Simulation summary

Crystal	System	Theory	Remark	Thermopower at 900 K for a doping level of 1e+18 cm⁻³ [μV/K]	Thermopower at 900 K for a doping level of 1e+19 cm⁻³ [μV/K]	Thermopower at 900 K for a doping level of 1e+20 cm⁻³ [μV/K]	Thermopower at 900 K for a doping level of 1e+21 cm⁻³ [μV/K]
α-hexacelsian (barium aluminosilicate)	hole carriers	HSE06 + SOC	The holes are so heavy that they may hop rather than move in bands, which the calculation assumes	898	700	502	304